{"formula": "amorphous Ga-Zn oxide (Ga:Zn = 1:2)", "case": "Zn atom (bonded to 4 O; 2.80 Å from the defect) at an O vacancy holding two H (charge 0; as two H on metals; the missing O was bonded to 1 Ga and 3 Zn; nearest metals Zn at 1.6 Å, Ga at 1.9 Å, Zn at 1.9 Å, Zn at 3.0 Å and Zn at 3.2 Å)", "xc": "r2SCAN", "remark": "not checked against measurements; a learned potential made the glass; with the core hole its sign may differ", "ΔEB(Zn 1s, initial state) with respect to the pristine-film Zn average [eV]": -0.39, "defect-induced initial-state shift in the Zn 1s binding energy of the same atom [eV]": -0.14}
{"formula": "a vacancy of Ga in free-standing monolayer GaTe", "xc": "r2SCAN+rVV10+SOC", "remark": "such values missed their lab check", "(-1/-2) CTL above the VBM [eV]": 2.28, "(-1/-2) CTL below the CBM [eV]": -0.56, "ε(-1/-2) vs. vacuum [eV]": -3.13}
{"formula": "gas-phase reaction Ir(thd)(C2H4)2 → Ir(thd)(C2H4) + C2H4", "case": "thd: 2,2,6,6-tetramethyl-3,5-heptanedionato", "xc": "a collision-limit estimate on PBE0-D3(BJ)", "remark": "not checked against measurements", "upper bound on log10(k∞/s⁻¹) at 200 °C": -6.7, "upper bound on log10(k∞/s⁻¹) at 300 °C": -2.2, "upper bound on log10(k∞/s⁻¹) at 400 °C": 1.0}
{"formula": "surface reaction CH₂CHCH_ads → C₂H₂_ads + CH₂_ads on NiSi₂(111), Si termination", "xc": "harmonic transition-state theory on RPBE//rev-vdW-DF2", "log10 of the forward rate coefficient in s⁻¹ at 200 °C": -8.7, "log10 of the forward rate coefficient in s⁻¹ at 300 °C": -4.9, "log10 of the forward rate coefficient in s⁻¹ at 400 °C": -2.2, "log10 kb (s⁻¹ per site, unit coverages) at 300 °C": 5.3}
{"formula": "reaction Al(CH3CH(CH2)CH3)3(g) + Co(CH2CHCH2)(CO)3(g) → CoAl(s) + 3 CH3C(CH2)CH3(g) + 3/2 C2H2(g) + 3 CO(g) + 5/2 H2(g)", "xc": "r2SCAN+rVV10//rev-vdW-DF2", "remark": "this method missed its lab check, putting depositions too far uphill", "ΔEel for the reaction [eV]": 7.42, "Gibbs free energy of reaction at 200 °C and 1 bar partial pressure of each gas [eV]": 1.05, "Gibbs free energy of reaction at 300 °C and 1 bar partial pressure of each gas [eV]": -0.08, "Gibbs free energy of reaction at 400 °C and 1 bar partial pressure of each gas [eV]": -1.22}
{"formula": "a free-standing (111) film of 5 cation layers cut from non-polar orthorhombic (Pbcn) ZrO2", "case": "indexed on a 5.0 × 5.6 × 5.2 Å cell, with 2 × (O replaced by NH) on each face per 48 Å² cell", "xc": "r2SCAN on r2SCAN+rVV10 geometries", "remark": "not checked against measurements; the Pbcn crystal isn't quite a minimum; it may have no barrier to the lower form; sensitive to the arrangement of H; only metastable", "magnitude of the vacuum-level offset between the two faces [eV]": 0.01}
{"formula": "gas-phase dissociative ionization e⁻ + 4-CF3C6H4NH2 → C7H6F2N (SMILES Nc1ccc([C](F)F)cc1) + F⁺ + 2 e⁻", "case": "parent molecule: 4-(trifluoromethyl)aniline", "xc": "B2GP-PLYP-D3(BJ)//ωB97X-D3(BJ)", "remark": "this method's mean absolute error is over its lab check's limit; spin-contaminated", "thermodynamic threshold energy at 0 K [eV]": 22.50}
{"formula": "Pd on Fe(100) in pseudomorphic registry", "case": "3-monolayer film", "xc": "r2SCAN+rVV10", "electronic work function (EWF) [eV]": 5.11, "d_min(first layer–Fe_sub) [Å]": 2.56, "net Bader charge per atom of the first layer [e]": -0.34, "magnitude of the topmost atomic layer's Hirshfeld magnetic moment per atom (spin only) [Bohr magnetons]": 0.34, "d-band center (εd) of the topmost layer relative to EF [eV]": -1.66}
{"formula": "oxygen adatom on hydrogen-terminated germanium (100)-(2×1) with one hydrogen atom on each dimer atom", "case": "coverage 0.78 per nm², reacted: OH (with H from the surface, on Ge)", "xc": "ωB97M-V//r2SCAN+rVV10", "remark": "not checked against measurements; other products may be lower", "E_ads for reactive adsorption from the gas phase (negative if exothermic) [eV]": -5.27}
{"formula": "amorphous InGaZnO₄ with a low mass density of 4.75 g cm⁻³", "case": "Ga atom (with a share of the trapped electrons; neighbours O at 1.87, 1.88 and 1.89 Å; nearest metal In at 2.70 Å; 1.62 Å from the defect) at an O vacancy (charge 0; the missing O was bonded to 2 In and 1 Ga; nearest metals Ga at 1.6 Å, In at 1.8 Å, In at 2.4 Å, Ga at 3.4 Å and In at 3.6 Å)", "xc": "LAK ΔSCF on r2SCAN geometries", "remark": "not checked against measurements; a learned potential made the glass", "ΔBE(Ga 2p) relative to the Ga mean in the defect-free film [eV]": -0.25}
{"formula": "Si–N scission of a water-solvated silicon nitride cluster (Si(NH₂)₂F-NH₂) by HF in combination with the H₃O⁺ cation", "case": "3 additional explicit water molecules, 1 M preassociated etchant, alternative associative pathway, not the lowest path found", "xc": "r2SCAN-D4/SMD//B3LYP-D4", "remark": "this method missed its lab check; ωB97M-V's Si-N barriers are far below those from measured etch rates", "ΔG‡(25 °C, largest rise from reactants or any earlier minimum) [kJ mol⁻¹]": 52.6}
{"formula": "W", "sg": "Pm-3n", "case": "interstitial Co", "xc": "r2SCAN", "remark": "not checked against measurements", "heat of solution of Co from bulk cobalt [eV]": 4.92}
{"formula": "epitaxial two-monolayer Cu film constrained to the in-plane lattice of its Ir(111) substrate", "xc": "RPBE", "remark": "the added element's arrangement is assumed", "work function φ [eV]": 4.32}
{"formula": "CaF2-type CoSi₂", "case": "point defect Cr_Co", "xc": "RPBE", "remark": "not checked against measurements", "minimum principal component of the elastic dipole tensor (positive = expansive) [eV]": 2.7, "middle principal value of the elastic dipole tensor Pij (positive = expands the crystal) [eV]": 8.4, "largest eigenvalue of the defect force-dipole tensor (positive when the defect expands the lattice) [eV]": 8.4}
{"formula": "gas-phase dissociative electron attachment e⁻ + mmp → CH3OCH2C(O)CH3⁻ + CH3", "case": "parent molecule: 1-methoxy-2-methyl-2-propoxyl radical", "xc": "ωB97M-V//ωB97X-D3(BJ)", "remark": "not checked against measurements", "thermodynamic threshold energy at 0 K [eV]": 0.91}
{"formula": "gas-phase reaction Rh(EtCp)(cod) + H2 → RhH(cod) + EtCpH", "case": "cod: 1,5-cyclooctadiene", "xc": "CCSD(T)//PBE0-D3(BJ)", "remark": "not checked against measurements; the saddle lies below the separated products; oxidative addition wasn't searched", "one-step barrier height in enthalpy at 298 K with respect to the free reactants [kJ mol⁻¹]": 171.8}